Computed values

Crystal  Case  Functional  Remark  Absolute IR intensity A per cell (E-field perpendicular to the surface) [km/mol]
diamond(111), with one H on each top C atom  band of the rock of CH3 bonded to Si (mixed with the motion of the slab's own bonds; the higher in wavenumber of 2 such; 3 modes per cell) at the reacting site after the step C-H* + SiMe3(NMe2) → C-SiMe3* + HNMe2, 0.9 nm² cell  r²SCAN+rVV10  not checked against measurements; the product may have lower forms; less sure, as it couples to atoms that were held  31